First-principles data

We ran r2SCAN on Hf3Pd4 in R-3, rhombohedral and found that its rigidity modulus is 34.1 GPa, its Young's modulus is 96.0 GPa, its Poisson ratio is 0.41, its crystal density is 12.9 g cm⁻³, its bulk modulus is 170 GPa and its universal elastic anisotropy index is 0.84. When MnFe2SnN in P4/mmm, tetragonal is calculated with r2SCAN, the volume-normalised absorption cross-section of a small spherical particle in water over 400–700 nm is 15 μm²/μm³ and the volume-normalised absorption cross-section of a small spherical particle in water over 700–1350 nm is 4.9 μm²/μm³. When Cs2OsO2Br4 in I4/mmm, tetragonal is calculated with r²SCAN+rVV10, the volume per atom is 31.3 Å³ per atom. When SrZnF4 in I4/mcm, tetragonal is calculated with r2SCAN, the conduction-band effective mass is 0.59 mₑ. When ScVSb in Pnma, orthorhombic is calculated with r2SCAN (remark: With all its spins parallel, the crystal lies 143 meV per spin above this order in r2SCAN, which is far less than in the model. So its spins don't follow the model, and none of these values can be relied on), the avg. spin mag. moment per V (own + induced) is 2.14 μ_B. We ran r2SCAN on Tl2CaPbO6 in R3, rhombohedral and found that its n(Pb 6p) per atom summed over filled states is 0.9, its band center ε_6p − E_VBM of occupied Pb states is -2.84 eV, its n(O 2p) per atom summed over filled states is 5.0 and its band center ε_2p − E_VBM of occupied O states is -1.55 eV. We ran r²SCAN+rVV10 on BaPuCl6 in R-3, rhombohedral and found that its E above hull is 56 meV atom⁻¹, its cohesive energy Ec is 4.15 eV atom⁻¹, its crystal density is 3.89 g cm⁻³ and its formation energy with SOC is -2.443 eV atom⁻¹. When Ti3NbGa2N2 in P3m1, trigonal is calculated with r2SCAN, the formation energy is -1.20 eV atom⁻¹.